Computed values

1. near-interfacial O vacancy in the HfO$_2$/GaAs(001) heterostructure (Ga-terminated substrate), 3.5 Å into the amorphous HfO2 from interface 2, the lower cation-terminated (001) face of GaAs against HfO2, at a site bonded to 2 Hf: HSE06 (remark: one site in one model; shallow levels aren't counted; includes a wider rearrangement of the stack; the defect moves or rebonds away from this site; a lower structure may be missing) stable charge state q for E$_F$ anywhere in the GaAs band gap 2 e